First-principles data

Formula	Symmetry	Case	Method	Remark	Q (V_Al mechanism, equilibrium, Ti-rich, from the most stable site) [eV]	Equilibrium activation energy Q for diffusion via Al vacancies in the Al-rich limit, measured from its lowest-energy site [eV]
TiAl₃	I4/mmm, No. 139	Na impurity, Δμ_i ≤ 0 and vacancy E_f ≥ 0 as the only bounds on the rich limits, no limits from other compounds	PBEsol on r2SCAN geometries	the same calculation in r2SCAN missed its lab check; this route is in doubt	2.91	4.80